Simulation summary

SOGGA11 predicts that a neutral Si-on-Ga antisite in Y3NiGa3Si2 [P31m] (27-atom cell) has a density of states within about 0.4 eV of the Fermi level of 0.445 states/eV per atom.
PBEsol predicts that a cadmium atom occupying a palladium lattice site in ScPd2Cu [P4/mmm, #123] (on 1 of 16 sublattice sites) has a density of states within about 0.4 eV of the Fermi level of 0.498 states/eV per atom.
PBEsol predicts that neutral tellurium on the selenium site (next to 2 Mo and 1 Nb) in a sheet of NbMo2Se4Te2 (27-atom supercell) has a density of states within about 0.4 eV of the Fermi level of 0.456 states/eV per atom.
N12 gives VIr2Te6 [C2/m, #12] a density of states within about 0.4 eV of the Fermi level of 0.574 states/eV per atom, a spin polarisation near the Fermi level of 25.75 % and a largest spin moment on one atom of 1.423 μB.
rVV10 predicts that an arsenic atom occupying a tellurium lattice site in Nb2Se3Te [P-6m2, #187] (on 1 of 6 sublattice sites) has a density of states within about 0.4 eV of the Fermi level of 0.811 states/eV per atom.
HSE06 gives a neutral Sn interstitial in Cu6SnO8 [Fm-3m] (30-atom cell) (remark: doubtful: the run may have ended in a false, metastable or unconverged electronic or spin state) a density of states within about 0.4 eV of the Fermi level of 0.322 states/eV per atom.
r2SCAN+SOC gives Ta2Ru3In [P4/mmm, #123] a density of states within about 0.4 eV of the Fermi level of 0.748 states/eV per atom.
PBEsol gives Y substituting for Ca in Ca2Pd3Al4Ge [P-4m2] (1 in 8) a density of states within about 0.4 eV of the Fermi level of 0.450 states/eV per atom.
r2SCAN gives a hafnium atom occupying a platinum lattice site in Cu3Au-type PtCu3 (on 1 of 8 sublattice sites) a density of states within about 0.4 eV of the Fermi level of 0.382 states/eV per atom.
HISS gives a gold atom occupying a silver lattice site in WPd2Ag [P4/mmm, #123] (25% Au-doped) a density of states within about 0.4 eV of the Fermi level of 0.412 states/eV per atom.
optPBE-vdW predicts that neutral tellurium on the hafnium site in Hf2NbTe2 [I4/mmm, #139] (25-atom supercell) has a density of states within about 0.4 eV of the Fermi level of 0.521 states/eV per atom.
MS-PBEl predicts that a hafnium atom occupying a tantalum lattice site (site 1 of 4) in Ta8Nb2C5 [P-1, #2] (on 1 of 16 sublattice sites) has a density of states within about 0.4 eV of the Fermi level of 0.322 states/eV per atom.